First-principles data

r2SCAN run on cubic La₂CoSnO₆ (lanthanum cobalt tin oxide) (space group No. 225) finished: density of states within about 0.2 eV of the Fermi energy = 0.602 states/eV per atom, degree of spin polarisation around EF = -100 %, maximum spin magnetic moment on a single atom = 2.540 μ_B
r²SCAN+rVV10 run on trigonal NbTiSe₃Te (space group No. 156), biaxial ε∥ = -1.5%, (0001) plane (remark: doubtful: the average over energy may be far from the value at the Fermi level itself, and can even change the other way) finished: density of states within about 0.2 eV of the Fermi energy = 0.708 states/eV per atom
r2SCAN run on monoclinic TaNbN₂ (tantalum niobium nitride) (space group No. 12), under 3 GPa finished: density of states within about 0.2 eV of the Fermi energy = 0.298 states/eV per atom
PBE run on orthorhombic PdB₃P₃ (space group No. 38) finished: density of states within about 0.2 eV of the Fermi energy = 0.129 states/eV per atom
PBEsol run on SnCSi (space group C2/m) finished: density of states within about 0.2 eV of the Fermi energy = 0.108 states/eV per atom
PBEsol run on cubic Ti₄C₃N (space group No. 221) finished: density of states within about 0.2 eV of the Fermi energy = 0.221 states/eV per atom, modulus of rigidity (Hill average) = 208.1 GPa, E_Hill = 499.3 GPa, c11 = 585.8 GPa, c12 = 123.2 GPa, c44 = 193.8 GPa
PBE run on trigonal WTiS₂Se₂ (space group No. 156) finished: density of states within about 0.2 eV of the Fermi energy = 0.320 states/eV per atom
PBEsol run on Cu (space group Fm-3m) finished: density of states within about 0.2 eV of the Fermi energy = 0.298 states/eV per atom, average electron speed at the Fermi level = 10.94 10⁵ m/s, modulus of rigidity (Hill average) = 58.50 GPa, E_Hill = 157.0 GPa, c11 = 205.4 GPa, c12 = 145.8 GPa; vs experiment: shear modulus 48 GPa (bulk), Young's modulus 117 GPa (fcc), C11 170 GPa (fcc, single crystal, listed beside 0 K calculations), C12 121.4 GPa (cubic, single crystal, 298 K)
revPBE run on trigonal Y₂PTe₂S (space group No. 164) finished: density of states within about 0.2 eV of the Fermi energy = 1.071 states/eV per atom
WC run on Ni4Sn3Si (space group Pm), +3% biaxial strain in the (010) plane, other dimensions held finished: density of states within about 0.2 eV of the Fermi energy = 0.357 states/eV per atom
PBE+D3(BJ) run on ZrSe2 (space group P63/mmc) finished: density of states within about 0.2 eV of the Fermi energy = 0.224 states/eV per atom, relative energy vs. the P42/nmc polymorph = -94.27 meV atom⁻¹
PBEsol run on trigonal LaLu₂TiO₆ (lanthanum lutetium titanium oxide) (space group No. 156) finished: density of states within about 0.2 eV of the Fermi energy = 0.202 states/eV per atom, degree of spin polarisation around EF = 97.98 %, maximum spin magnetic moment on a single atom = 0.767 μ_B